Computed values

According to r²SCAN, Ba2 S1 Se1 Te2 Ti1 (space group No. 71) (same cell size and shape as Ba₂ZrSTe₂Se) has a mean NN distance of 2.879 angstrom and a mean Ti-site bond distance (CN = 6) of 2.662 angstrom. According to r²SCAN, vanadium disilicide (space group No. 139) (same cell size and shape as VGe₂) has a mean NN distance of 2.655 angstrom and a mean Si-site bond distance (CN = 10) of 2.691 angstrom. At the GGA-PBEsol level, Mn2 Ni1 Pd1 Rh4 (space group No. 65) (same cell size and shape as Ti₂Rh₄NiPd) shows a mean NN distance of 2.613 angstrom and a mean Mn-site bond distance (CN = 12) of 2.670 angstrom. According to r²SCAN, NbTa4Mo (space group C2/m) (on the lattice of NbW4Mo) has a mean NN distance of 2.716 angstrom and a mean Ta-site bond distance (CN = 8) of 2.768 angstrom.